DFT results

| crystal | symmetry | method | result |
|---|---|---|---|
| AgCdCr$_4$Se$_8$ | F$\bar{4}$3m | DFT (r2SCAN) | silver 4d occupation number per atom 9.7; Ag 4d-band center vs. E$_F$ (occupied states) -3.63 eV; cadmium 4d occupation number per atom 10; Cd 4d-band center vs. E$_F$ (occupied states) -8.46 eV; chromium 3d occupation number per atom 4.7; Cr 3d-band center vs. E$_F$ (occupied states) -1.99 eV |
| V$_2$BrCl$_3$ | C2/m | r2SCAN+U+rVV10 | vanadium 3d occupation number per atom 3.7; mean energy of the filled vanadium 3d states measured from the valence band edge -1.02 eV; bromine 4p occupation number per atom 5.4; mean energy of the filled bromine 4p states measured from the valence band edge -3.35 eV; chlorine 3p occupation number per atom 5.5; mean energy of the filled chlorine 3p states measured from the valence band edge -4.06 eV |
| C$_8$H$_{24}$F$_6$N$_7$NiP | P$\bar{1}$ | r2SCAN+rVV10 | nickel 3d occupation number per atom 8.3; mean energy of the filled nickel 3d states measured from the valence band edge -1.70 eV; carbon 2p occupation number per atom 3.0; mean energy of the filled carbon 2p states measured from the valence band edge -5.94 eV; phosphorus 3p occupation number per atom 0.8; mean energy of the filled phosphorus 3p states measured from the valence band edge -9.54 eV |
| CrSbS$_3$ | P2$_1$/m | r2SCAN+rVV10 | chromium 3d occupation number per atom 4.7; mean energy of the filled chromium 3d states measured from the valence band edge -2.96 eV; antimony 5s occupation number per atom 1.8; mean energy of the filled antimony 5s states measured from the valence band edge -9.08 eV; antimony 5p occupation number per atom 2.4; sulfur 3p occupation number per atom 4.6 |
| UNb$_3$O$_{10}$ | Fddd | r2SCAN+U | oxygen 2p occupation number per atom 4.7; mean energy of the filled oxygen 2p states measured from the valence band edge -3.70 eV |
| L21 Pd$_2$MnAl | - | DFT (r2SCAN) | palladium 4d occupation number per atom 9.4; Pd 4d-band center vs. E$_F$ (occupied states) -3.75 eV; manganese 3d occupation number per atom 5.5; Mn 3d-band center vs. E$_F$ (occupied states) -3.29 eV; aluminum 3p occupation number per atom 2.4; Al 3p-band center vs. E$_F$ (occupied states) -3.65 eV |
| HfTiZn$_2$In | Amm2 | DFT (r2SCAN) | indium 5s occupation number per atom 1.2; In 5s-band center vs. E$_F$ (occupied states) -6.29 eV; indium 5p occupation number per atom 2.7; In 5p-band center vs. E$_F$ (occupied states) -2.93 eV |
| Cm$_2$WN$_4$ | Fddd | DFT (r2SCAN) | nitrogen 2p occupation number per atom 4.0; mean energy of the filled nitrogen 2p states measured from the valence band edge -2.52 eV |
| MnTeO4 | Cmmm | r2SCAN+U | oxygen 2p occupation number per atom 5.0; O 2p-band center vs. E$_F$ (occupied states) -4.77 eV |
| Pt$_3$AuSn$_6$ | R$\bar{3}$m | DFT (r2SCAN) | platinum 5d occupation number per atom 9.0; Pt 5d-band center vs. E$_F$ (occupied states) -4.06 eV; gold 5d occupation number per atom 9.6; Au 5d-band center vs. E$_F$ (occupied states) -4.83 eV; tin 5s occupation number per atom 1.5; Sn 5s-band center vs. E$_F$ (occupied states) -7.56 eV |
| Pd15AgSn4 | P4/mmm | DFT (r2SCAN) | palladium 4d occupation number per atom 9.4; Pd 4d-band center vs. E$_F$ (occupied states) -2.61 eV; silver 4d occupation number per atom 9.8; Ag 4d-band center vs. E$_F$ (occupied states) -4.25 eV; tin 5s occupation number per atom 1.4; Sn 5s-band center vs. E$_F$ (occupied states) -7.66 eV |
| Ag2ZnAl | Cm | DFT (r2SCAN) | silver 4d occupation number per atom 9.8; Ag 4d-band center vs. E$_F$ (occupied states) -5.59 eV; zinc 3d occupation number per atom 10; Zn 3d-band center vs. E$_F$ (occupied states) -7.90 eV; aluminum 3p occupation number per atom 2.8; Al 3p-band center vs. E$_F$ (occupied states) -3.88 eV |
| C$_{20}$H$_6$F$_{12}$O$_{12}$S$_4$ | P$\bar{1}$ | r2SCAN+rVV10 | sulfur 3p occupation number per atom 1.4; mean energy of the filled sulfur 3p states measured from the valence band edge -7.82 eV; fluorine 2p occupation number per atom 5.0; mean energy of the filled fluorine 2p states measured from the valence band edge -7.00 eV |
| La$_4$Sb$_2$O | I4/mmm | r2SCAN+rVV10 | lanthanum 5d occupation number per atom 2.1; La 5d-band center vs. E$_F$ (occupied states) -2.05 eV; lanthanum 4f occupation number per atom 0.2; La 4f-band center vs. E$_F$ (occupied states) -2.40 eV; antimony 5s occupation number per atom 1.5; Sb 5s-band center vs. E$_F$ (occupied states) -9.34 eV |
| BaSr2Ag2Sn2 | R-3m | DFT (r2SCAN) | tin 5p occupation number per atom 4.1; Sn 5p-band center vs. E$_F$ (occupied states) -1.52 eV |
| NiIr$_2$F$_8$ | C2/m | r2SCAN+U | nickel 3d occupation number per atom 8.1; mean energy of the filled nickel 3d states measured from the valence band edge -3.43 eV; iridium 5d occupation number per atom 6.7; mean energy of the filled iridium 5d states measured from the valence band edge -3.43 eV; fluorine 2p occupation number per atom 5.6; mean energy of the filled fluorine 2p states measured from the valence band edge -4.72 eV |
| BaNdCuO$_2$(BO$_3$) | P4bm | r2SCAN+U | barium 5p occupation number per atom 5.9; mean energy of the filled barium 5p states measured from the valence band edge -11.31 eV; neodymium 5d occupation number per atom 1.2; mean energy of the filled neodymium 5d states measured from the valence band edge -3.27 eV; copper 3d occupation number per atom 9.2; mean energy of the filled copper 3d states measured from the valence band edge -3.58 eV |
| Ca2IrCu3Ge4 | P-4m2 | DFT (r2SCAN) | iridium 5d occupation number per atom 8.2; Ir 5d-band center vs. E$_F$ (occupied states) -3.09 eV; copper 3d occupation number per atom 9.7; Cu 3d-band center vs. E$_F$ (occupied states) -3.65 eV; germanium 4s occupation number per atom 1.6; Ge 4s-band center vs. E$_F$ (occupied states) -8.95 eV |
| ThCoSn | P-62m | DFT (r2SCAN) | tin 5s occupation number per atom 1.3; Sn 5s-band center vs. E$_F$ (occupied states) -7.98 eV; tin 5p occupation number per atom 2.7; Sn 5p-band center vs. E$_F$ (occupied states) -3.10 eV |
| HfZr$_3$Fe$_8$ | R3m | DFT (r2SCAN) | hafnium 5d occupation number per atom 3.1; Hf 5d-band center vs. E$_F$ (occupied states) -2.38 eV; zirconium 4d occupation number per atom 3.2; Zr 4d-band center vs. E$_F$ (occupied states) -2.34 eV; iron 3d occupation number per atom 6.7; Fe 3d-band center vs. E$_F$ (occupied states) -2.56 eV |
| CaLa$_2$Ni$_2$Pt$_7$ | R$\bar{3}$m | DFT (r2SCAN) | lanthanum 5d occupation number per atom 2.2; La 5d-band center vs. E$_F$ (occupied states) -3.33 eV; lanthanum 4f occupation number per atom 0.2; La 4f-band center vs. E$_F$ (occupied states) -2.54 eV; nickel 3d occupation number per atom 8.8; Ni 3d-band center vs. E$_F$ (occupied states) -1.69 eV |
| Lu$_2$Ti$_2$O$_7$ | P2$_1$ | DFT (r2SCAN) | lutetium 5d occupation number per atom 1.1; mean energy of the filled lutetium 5d states measured from the valence band edge -2.80 eV; lutetium 4f occupation number per atom 14; mean energy of the filled lutetium 4f states measured from the valence band edge -1.74 eV; titanium 3d occupation number per atom 2.0; mean energy of the filled titanium 3d states measured from the valence band edge -3.05 eV |
| Ba$_3$Au$_2$Si$_4$ | C2/m | DFT (r2SCAN) | barium 5p occupation number per atom 6.0; Ba 5p-band center vs. E$_F$ (occupied states) -13.63 eV; gold 5d occupation number per atom 9.7; Au 5d-band center vs. E$_F$ (occupied states) -5.02 eV; silicon 3p occupation number per atom 3.4; Si 3p-band center vs. E$_F$ (occupied states) -2.60 eV |
| Ta2Co2RuIrZn2 | P-4m2 | DFT (r2SCAN) | tantalum 5d occupation number per atom 4.1; Ta 5d-band center vs. E$_F$ (occupied states) -3.17 eV; cobalt 3d occupation number per atom 7.9; Co 3d-band center vs. E$_F$ (occupied states) -2.17 eV; ruthenium 4d occupation number per atom 7.6; Ru 4d-band center vs. E$_F$ (occupied states) -2.70 eV |
| LaPd$_2$Sn$_2$ | P4/nmm | DFT (r2SCAN) | lanthanum 5d occupation number per atom 2.0; La 5d-band center vs. E$_F$ (occupied states) -2.14 eV; lanthanum 4f occupation number per atom 0.1; La 4f-band center vs. E$_F$ (occupied states) -1.69 eV; palladium 4d occupation number per atom 9.3; Pd 4d-band center vs. E$_F$ (occupied states) -3.36 eV |
| CaZnO$_2$ | Pnma | DFT (r2SCAN) | zinc 3d occupation number per atom 9.9; mean energy of the filled zinc 3d states measured from the valence band edge -4.96 eV; oxygen 2p occupation number per atom 5.4; mean energy of the filled oxygen 2p states measured from the valence band edge -2.20 eV |
| Pd$_9$AgAl$_2$ | P4/mmm | DFT (r2SCAN) | palladium 4d occupation number per atom 9.3; Pd 4d-band center vs. E$_F$ (occupied states) -2.69 eV; silver 4d occupation number per atom 9.8; Ag 4d-band center vs. E$_F$ (occupied states) -4.46 eV; aluminum 3p occupation number per atom 1.9; Al 3p-band center vs. E$_F$ (occupied states) -3.96 eV |
| Ta$_8$Al$_7$ | P4$_2$/mnm | DFT (r2SCAN) | tantalum 5d occupation number per atom 4.1; Ta 5d-band center vs. E$_F$ (occupied states) -2.08 eV; aluminum 3p occupation number per atom 2.3; Al 3p-band center vs. E$_F$ (occupied states) -3.39 eV |
| Sc$_2$CoRu$_5$B$_2$ | P4/mbm | DFT (r2SCAN) | scandium 3d occupation number per atom 1.8; Sc 3d-band center vs. E$_F$ (occupied states) -2.29 eV; cobalt 3d occupation number per atom 7.5; Co 3d-band center vs. E$_F$ (occupied states) -3.40 eV; ruthenium 4d occupation number per atom 7.3; Ru 4d-band center vs. E$_F$ (occupied states) -2.54 eV |
| TlPuO | P4/nmm | DFT (r2SCAN) | plutonium 5f occupation number per atom 5.3; Pu 5f-band center vs. E$_F$ (occupied states) -1.06 eV; oxygen 2p occupation number per atom 4.6; O 2p-band center vs. E$_F$ (occupied states) -5.30 eV |
| Rb$_4$TlLa$_3$S$_8$ | R$\bar{3}$m | r2SCAN+rVV10 | rubidium 4p occupation number per atom 6.0; mean energy of the filled rubidium 4p states measured from the valence band edge -9.81 eV; thallium 6s occupation number per atom 1.2; mean energy of the filled thallium 6s states measured from the valence band edge -5.02 eV; thallium 6p occupation number per atom 1.4; lanthanum 5d occupation number per atom 1.7 |
| ScZr$_2$ZnO | P4/mmm | DFT (r2SCAN) | scandium 3d occupation number per atom 1.9; Sc 3d-band center vs. E$_F$ (occupied states) -2.05 eV; zirconium 4d occupation number per atom 3.2; Zr 4d-band center vs. E$_F$ (occupied states) -1.95 eV; zinc 3d occupation number per atom 9.9; Zn 3d-band center vs. E$_F$ (occupied states) -7.08 eV |